First-principles data

compound	system	method	result
single Pb atom on free-standing monolayer 1H-WSe2 with a single W vacancy	adsorption geometry, approach from the underside	r2SCAN+rVV10	net atomic charge of Pb from Bader analysis 0.83 e; Hirshfeld atomic spin moment, Pb 0.05 μB; total spin moment M_tot 2 μB; shortest Pb-Se distance 2.69 Å
one Pb adatom on free-standing graphene containing a V3 triple vacancy	at the relaxed adatom position	r2SCAN+rVV10	net atomic charge of Pb from Bader analysis 0.97 e; Hirshfeld atomic spin moment, Pb 0.00 μB; total spin moment M_tot 0 μB; shortest Pb-C distance 2.30 Å